Computed values

[HSE06] LaRh (Cmcm): formation energy = -0.9 eV/atom [measured: formation enthalpy -113 kJ/mol (298 K, high temperature calorimetry)]
[revPBE+D3] NaV2O4 (C2/c): formation energy = -2.1 eV/atom